Computed values

formula & case & method & remark & result \\
\hline
a-InGaZnO4 (low density, 5.53 g/cc) & Zn atom (bonded to 4 O; to 5 O without the defect; 3.78 Å from the defect) at an O vacancy (charge +2; the missing O was bonded to 2 In and 1 Ga; nearest metals In at 2.4 Å, In at 2.5 Å, Ga at 2.9 Å, Ga at 3.0 Å and Zn at 3.1 Å) & HSE06 on r2SCAN geometries & such values missed their lab check; a learned potential made the glass & quadrupole coupling C_Q of ⁶⁷Zn -23.1 MHz \\
non-crystalline In–Ga–Zn oxide with [In]:[Ga]:[Zn] = 1:3:6 & Zn atom (bonded to 4 O; 3.15 Å from the defect) at interstitial H (charge -1; as H on metal; nearest metals Zn at 1.7 Å, In at 1.9 Å, Zn at 2.8 Å, Zn at 2.9 Å and Zn at 3.2 Å) & r2SCAN & such values missed their lab check; a learned potential made the glass; usually not the lowest form at this charge & quadrupole coupling C_Q of ⁶⁷Zn 27.2 MHz; field-gradient asymmetry η 0.30 \\
non-crystalline In–Ga–Zn oxide with [In]:[Ga]:[Zn] = 5:1:3 & Zn atom (with a share of the trapped electrons; neighbours O at 1.95, 2.10 and 2.28 Å; nearest metal In at 2.68 Å; 2.45 Å from the defect) at interstitial H (charge -1; as a hydroxyl; nearest metals Zn at 2.4 Å, Zn at 2.4 Å, In at 2.7 Å, In at 2.7 Å and Ga at 2.7 Å) & r2SCAN & such values missed their lab check; a learned potential made the glass; it may ionize in a larger cell; metals trap two of the electrons, and in HSE06 such forms are almost never as stable as charge +1 & quadrupole coupling C_Q of ⁶⁷Zn -22.5 MHz; field-gradient asymmetry η 0.50 \\
non-crystalline In–Ga–Zn oxide with [In]:[Ga]:[Zn] = 2:1:2 & Zn atom (bonded to 4 O; 3.08 Å from the defect) at an O vacancy (charge 0; the missing O was bonded to 1 In and 3 Zn; nearest metals Zn at 1.5 Å, Zn at 1.6 Å, In at 2.0 Å, Zn at 3.1 Å and Ga at 3.6 Å) & r2SCAN & such values missed their lab check; a learned potential made the glass & quadrupole coupling C_Q of ⁶⁷Zn 29.7 MHz; field-gradient asymmetry η 0.79 \\